Compound  Symmetry  Case  Functional  Remark  Isotropic ⁹¹Zr HFCC [MHz]
baddeleyite (ZrO2)  -  substitutional F impurity at the O site adjacent to a substitutional La impurity at the Zr site, charge +1, spin 1/2, on the O site with 3 Zr at a mean 2.09 Å, about C1 symmetry, nucleus: Zr with 7 O at 2.03 to 2.47 Å, 2.06 Å from the atom with the most spin  PBEsol on HSE06 geometries  a lower, rearranged state exists; the isotropic part is numerically unsure by about 3 MHz; the isotropic part lacks core polarization  9.11
HfZrO4  Pc  C on O's site next to Mg on Hf's site, polar orthorhombic phase, Hf and Zr in alternate (001) planes, charge -1, spin 1/2, on the O site with 2 Hf and 1 Zr at a mean 2.11 Å, about C1 symmetry, nucleus: Zr with 7 O at 2.02 to 2.28 Å and 1 C at 2.54 Å, 2.54 Å from the atom with the most spin  PBEsol on HSE06 geometries  the isotropic part is numerically unsure by about 3 MHz; the isotropic part lacks core polarization  5.90